crystal & symmetry & method & DOS at the Fermi level (SOC included) [per eV per atom] \\
\hline
CsCr$_5$Te$_8$ & C2/m & r²SCAN+rVV10 & 0.24 \\